Simulation summary

When P-site-doped AlP (F-43m) with 3.8×10²⁰ C atoms per cm³ (1.56% of that sublattice) (periodic charge-neutral doping, pristine r2SCAN lattice constants) is calculated with r²SCAN (remark: not checked against measurements), the change in the hole Fermi energy due to spin-orbit coupling (measured down from the valence band edge, rigid-band undoped host, same hole count) is 0.019 eV.
When AlSb (F-43m) with Cd on 1.56% of the Al sites (2.7×10²⁰ cm⁻³) (periodic array of neutral dopants, at the undoped r2SCAN+rVV10 lattice) is calculated with r²SCAN (remark: not checked against measurements), the change in the hole Fermi energy due to spin-orbit coupling (measured down from the valence band edge, rigid-band undoped host, same hole count) is 0.101 eV.
When Pmc21 MgZnO2 doped with 1.3×10^21 cm^-3 Al on Zn sites (6.25% substitution) (neutral dopants arranged periodically in an ordered alloy, cell fixed to the undoped r2SCAN cell) is calculated with r²SCAN (remark: not checked against measurements), the SOC-induced change in EF − E_CBM (undoped host, rigid-band approximation, same electron concentration) is 0.000 eV.
We ran r²SCAN on Si3Ge:Tl (P-4m2, 4.17% of Si sites, [Tl] = 1.5×10²¹ cm⁻³) (ordered alloy, neutral dopant supercell, mm2 site bonded to 2 Si and 2 Ge, cell not relaxed after doping (undoped r2SCAN lattice)) (remark: not checked against measurements; another form is close in energy, and other methods may prefer it) and found that its change in the hole Fermi energy due to spin-orbit coupling (measured down from the valence band edge, rigid-band undoped host, same hole count) is 0.037 eV.
We ran r²SCAN on MgZnO2 (Pmc21) with Al on 6.25% of the Mg sites (1.3×10²¹ cm⁻³) (ordered alloy, periodic array of neutral dopants, at the undoped r2SCAN lattice) (remark: not checked against measurements) and found that its SOC-induced change in EF − E_CBM (undoped host, rigid-band approximation, same electron concentration) is 0.000 eV.
We ran r²SCAN on heavily phosphorus-doped Si3Ge (P-4m2, doping concentration 1.9 × 10²⁰ cm⁻³, 0.521% of the Si sublattice) (ordered alloy, periodic array of neutral dopants, site beside 4 Si, at the undoped r2SCAN lattice, site symmetry -42m) (remark: not checked against measurements; another form is close in energy, and other methods may prefer it) and found that its SOC-induced change in EF − E_CBM (undoped host, rigid-band approximation, same electron concentration) is 0.000 eV.
We ran r²SCAN on InAlP2 (P-4m2) with Te on 3.12% of the P sites (6.8×10²⁰ cm⁻³) (ordered alloy, periodic array of neutral dopants, at the undoped r2SCAN lattice) (remark: not checked against measurements) and found that its SOC-induced change in EF − E_CBM (undoped host, rigid-band approximation, same electron concentration) is 0.024 eV.
When wurtzite CdS (P63mc) with Al on 2.78% of the Cd sites (5.5×10²⁰ cm⁻³) (periodic array of neutral dopants, at the undoped r2SCAN+rVV10 lattice) is calculated with r²SCAN (remark: not checked against measurements), the SOC-induced change in EF − E_CBM (undoped host, rigid-band approximation, same electron concentration) is 0.000 eV.
We ran r²SCAN on bulk BP (F-43m) in which Ge substitutes for 3.12% of the B (N_Ge = 1.3×10²¹ cm⁻³) (periodic charge-neutral doping, pristine r2SCAN lattice constants) (remark: not checked against measurements) and found that its SOC-induced change in EF − E_CBM (undoped host, rigid-band approximation, same electron concentration) is 0.000 eV.
When Al-site-doped AlSb (F-43m) with 5.4×10²⁰ Mg atoms per cm³ (3.12% of that sublattice) (r2SCAN+rVV10-optimized lattice of the undoped material, ordered uncharged dopants) is calculated with r²SCAN (remark: not checked against measurements), the change in the hole Fermi energy due to spin-orbit coupling (measured down from the valence band edge, rigid-band undoped host, same hole count) is 0.132 eV.
When Cl-doped α-Ga2O3 (R-3c) with 4.17% of the O sites substituted (2.6×10²¹ cm⁻³) (periodic charge-neutral doping, pristine r2SCAN lattice constants) is calculated with r²SCAN (remark: not checked against measurements), the SOC-induced change in EF − E_CBM (undoped host, rigid-band approximation, same electron concentration) is 0.000 eV.